[DFT (r2SCAN)] KNa2P3O9 (#2): modulus of rigidity = 17 GPa, E = 44 GPa
[DFT (r2SCAN)] Ba4GaO (P21/m): bulk modulus = 14 GPa
[r2SCAN+rVV10] Cu2MgSiTeSe3 (#31): area-weighted mean surface energy from the Wulff construction = 0.45 J m-2
[r2SCAN+rVV10] C6H8N4S (#14): net spin moment = 0.00 Bohr magnetons per atom
[DFT (r2SCAN)] Zn16O15Se (Cm): formation energy per atom = -1.55 eV atom⁻¹
[DFT (r2SCAN)] trigonal GST-147: V/N = 32.9 Å3/atom
[HSE06+D3] K4BeAs2 (#166): formation energy per atom = -0.48 eV atom⁻¹
[r2SCAN+rVV10] PaMnSi2 (Pnma), (010) surface: specific surface energy = 1.77 J m-2
[a fit to the RPA's screening (on r2SCAN's bands)] Al2CS (#166): screening wavenumber = 1.29 Å⁻¹
[the study of a defect (r2SCAN+rVV10, against HSE06's band edges, with one trapped carrier's self-interaction removed)] Ba4In2Te2Se5 (#127), Li_{In}: ΔH_f of the defect at E_F = E_VBM + E_g/2 in its most favorable growth limit = 0.17 eV
[hybrid DFT (HSE06)] La8V7SbO32 (P1), no spin: mass density = 5.17 g/cc
[r2SCAN, against HSE06's band edges] La3Al5O12 (Ia-3d), interstitial O: donor energy level below the bottom of the conduction band = 4.47 eV, acceptor level position above E_v = 2.77 eV, depth of the deepest CTL from the closest band edge = 2.44 eV
[hybrid DFT (HSE06)] Ca16CN8F7 (P-1): computed electronic band gap = 1.45 eV
[r2SCAN+rVV10] cadmium pyroniobate (#227): formation energy per atom = -2.40 eV atom⁻¹
[AMSET (on r2SCAN's bands)] Rb2PtTe2 (Immm), light: sun, lifetime: 1, gap: HSE06, bands: semilocal: electron drift mobility in the PV cell = 23.8 cm2/V·s, hole mobility (μ_h) of the cell's absorber = 4.1 cm2/V·s
[DFT (r2SCAN)] Zr6C3O2 (#12): mass density = 6.74 g/cc, ΔE vs. competing phases = -25 meV atom⁻¹, E_coh per atom = 7.38 eV atom⁻¹, total DOS at the Fermi energy = 0.27 per eV per atom